Calculated properties

Ir(C2H4)(acac)* on Ir(100), acac: acetylacetonate | rev-vdW-DF2 (remark: this method missed its lab check) | ΔE_f [Ir(s), CH4(g), H2O(g), H2(g) reference]: 5.01 eV